1T-VSe<sub>2</sub>, substitutional bismuth impurity at the selenium site (Bi<sub>Se</sub>), site fraction 1/18
functional: DFT (LDA)
remark: doubtful: it includes the strain energy of another functional's geometry
substitutional energy: 1.5 eV

YRhZn<sub>4</sub> (F-43m, cubic), substitutional scandium impurity at the yttrium site (ScY), site fraction 1/4
functional: mBEEF
remark: doubtful: it includes the strain energy of another functional's geometry
substitutional energy: 0.0 eV

BaLa<sub>2</sub>O<sub>4</sub> (Fd-3m, cubic), substitutional rubidium impurity at the barium site (RbBa), site fraction 1/4
functional: DFT (r2SCAN)
substitutional energy: 4.7 eV

C54 RuAl<sub>2</sub>, substitutional silver impurity at the aluminum site (AgAl), site fraction 1/16
functional: DFT (PBEsol)
substitutional energy: 2.5 eV